Simulation summary

[DFT-PBEsol] PtCu2Al2 (space group P3m1): N(E) within ~0.4 eV of E_F = 0.333 states/eV per atom
[DFT-HSE06] RhIr5 (110) surface (space group Amm2, #38), d_slab = 3.5 Å (remark: doubtful: it includes the strain energy of another functional's geometry): specific surface energy = 2.7 J/m²
[DFT-r2SCAN] Ti2HfGeO8 (space group Immm, #71): calculated largest eigenvalue gap in the neighborhood of the Fermi level = 2.262 eV, calculated ε(lowest unoccupied) − ε(highest occupied) = 2.262 eV
[PBEsol+DMFT] Mo3MnGa2C2 (space group P3m1), neutral Mo vacancy (site 1 of 3), 32-atom cell: largest persistent d-electron local moment in the paramagnet = 1.976 Bohr magnetons, maximum instantaneous local moment of a d shell = 2.626 Bohr magnetons